Computed values

According to HSE06, the tetragonal NiPdFe<sub>2</sub> (100) surface (space group I4/mmm, No. 139) (d<sub>slab</sub> = 9.0 Å) has a highest spin moment of any atom of 3.421 Bohr magnetons.

According to r2SCAN, the trigonal VMnRbBr<sub>6</sub> (11-20) surface (space group P312, No. 149) (d<sub>slab</sub> = 10.0 Å) has a highest spin moment of any atom of 4.630 Bohr magnetons.